DFT results

## monoclinic HfO₂ [P2₁/c], rhodium dopant on a hafnium site (RhHf), spin-polarized, total moment 1 μB at charge state -4 and 0 μB at charge state -5
DD-r2SCAN results
remark: one charge is never the lowest (negative U); the host also self-traps holes; such values missed their lab check
vertical emission energy if radiative (hole capture at charge -5): 4.54 eV